DFT results

[r²SCAN-D4/SMD//B3LYP-D4] reaction of water with SiF3–CH2CH2SiH3 (model compound for SiC or SiCO) that cleaves the Si–C linkage in aqueous solution, associative pathway in pure water, 3 extra explicit H2O (remark: this method missed its lab check; the change with temperature is unreliable): log10 of the reaction rate per bond in 1/s from the Eyring equation for pure water at 80 °C = -7.3, log10 of the reaction rate per bond in 1/s from the Eyring equation for pure water at 160 °C = -5.2